DFT results

| Crystal | Space group | Theory | Result |
|---|---|---|---|
| AuTeCl8 | P-1 | r2SCAN+rVV10 | mean Bader charge (Au) 0.83 e; mean Bader charge (Te) 1.87 e; mean Bader charge (Cl) -0.34 e |
| LaRhPd2Al4 | R-3m | DFT-r2SCAN | mean Bader charge (La) 1.36 e; mean Bader charge (Rh) -2.35 e; mean Bader charge (Pd) -2.21 e; mean Bader charge (Al) 1.35 e |
| hocartite (SnFeAg2S4) | - | DFT-r2SCAN | mean Bader charge (Ag) 0.44 e; mean Bader charge (Fe) 1.09 e; mean Bader charge (Sn) 1.53 e; mean Bader charge (S) -0.88 e |
| SnMg2La | P4/mmm | DFT-r2SCAN | mean Bader charge (La) 1.00 e; mean Bader charge (Mg) 0.57 e; mean Bader charge (Sn) -2.14 e |
| Li4CoPtO6 | C2 | r2SCAN+U | mean Bader charge (Li) 0.90 e; mean Bader charge (Co) 1.65 e; mean Bader charge (Pt) 1.56 e; mean Bader charge (O) -1.14 e |
| Al5Zn12Y2 | R-3m | DFT-r2SCAN | mean Bader charge (Y) 1.60 e; mean Bader charge (Zn) -0.49 e; mean Bader charge (Al) 0.53 e |
| Ca2Sr3Ba6 | C2/m | DFT-r2SCAN | mean Bader charge (Ba) 0.29 e; mean Bader charge (Sr) -0.18 e; mean Bader charge (Ca) -0.52 e |
| AgYP2 | P4/nmm | DFT-r2SCAN | mean Bader charge (Y) 1.82 e; mean Bader charge (Ag) 0.08 e; mean Bader charge (P) -0.95 e |
| ZnBa2Si | Amm2 | DFT-r2SCAN | mean Bader charge (Ba) 1.10 e; mean Bader charge (Zn) -0.72 e; mean Bader charge (Si) -1.48 e |
| Mn12YC6 | R-3m | DFT-r2SCAN | mean Bader charge (Y) 1.74 e; mean Bader charge (Mn) 0.58 e; mean Bader charge (C) -1.45 e |
| Ga3Ir4NiY2 | P-4m2 | DFT-r2SCAN | mean Bader charge (Y) 1.86 e; mean Bader charge (Ni) 0.02 e; mean Bader charge (Ir) -1.25 e; mean Bader charge (Ga) 0.42 e |
| Bi2LaO4I | P4/mmm | DFT-r2SCAN | mean Bader charge (La) 2.19 e; mean Bader charge (Bi) 1.83 e; mean Bader charge (O) -1.30 e; mean Bader charge (I) -0.65 e |
| Ba2NF | P-3m1 | DFT-r2SCAN | mean Bader charge (Ba) 1.35 e; mean Bader charge (N) -1.80 e; mean Bader charge (F) -0.90 e |
| Ca8P5Br | I-4 | DFT-r2SCAN | mean Bader charge (Ca) 1.41 e; mean Bader charge (P) -2.07 e; mean Bader charge (Br) -0.92 e |
| IrK2O4 | C2/m | DFT-r2SCAN | mean Bader charge (K) 0.86 e; mean Bader charge (Ir) 2.17 e; mean Bader charge (O) -0.97 e |
| sodium hydrazinidoborane (NaBN2H6) | P21/c | DFT-r2SCAN | mean Bader charge (Na) 0.88 e; mean Bader charge (B) 1.95 e; mean Bader charge (N) -0.94 e; mean Bader charge (H) -0.16 e |